We ran DFT-HSE06 on neutral hydrogen at an interstitial site in GeSi3C3Sn (P3m1, trigonal) (48-site supercell, all Δμ = 0 relative to the elemental phases) (remark: doubtful: it includes the strain energy of another functional's geometry) and found that its defect formation enthalpy ΔHf is 0.23 eV.